Simulation summary

compound; symmetry; system; theory; remark; result
CsHS; I4/m; (101) surface, 6.0 Å film; HSE; -; electron affinity 1.05 eV
TaTe2; P-6m2; sheet, 2 layers; rVV10; -; cleavage energy 0.50 J/m2
beryllium diphosphide; P4_12_12; (001) face, film 4.2 angstroms in thickness; MGGAC; -; theoretical band gap 2.02 eV
B2NP; P-4m2; (100) face, film 7.2 angstroms in thickness; r²SCAN; -; electron affinity 4.68 eV
CsGaH4; Pnma; -; GGA-PBEsol; -; theoretical band gap 4.69 eV
Cu2ZrS3; C2/m; -; GGA-PBEsol; -; volume 18.1 Å³/atom
ReFeP; -; (010) film, about 8 Å thick; HSE; doubtful; work function 4.76 eV
MnNiSn; F-43m; (110) surface, 6.1 Å film; r²SCAN; -; theoretical band gap 0.00 eV